Within DFT-r2SCAN, the (100) surface of Pb3S2Se (P21/m) (14.6 Å film) is found to have an electron affinity of 3.85 eV.

the Fr$_2$PtH$_2$(100) surface (I4/mmm) (8.8 Å thick layer) was studied in DFT-PBEsol, where its surface energy equals 0.40 J/m2.

NaSi$_3$Ge$_3$ (Cmc2$_1$) was studied in DFT-PBEsol (remark: doubtful: the k-mesh, or the interpolation on it, may be too coarse), where its bulk modulus equals 52 GPa.

Within DFT-PBEsol, a Te-for-Se substitution (Te$_{Se}$) (site 4 of 4) in Mo$_2$RuSe$_4$ (P$\bar{1}$) (on 1 of 16 sublattice sites) is found to have a substitution energy of 0.64 eV.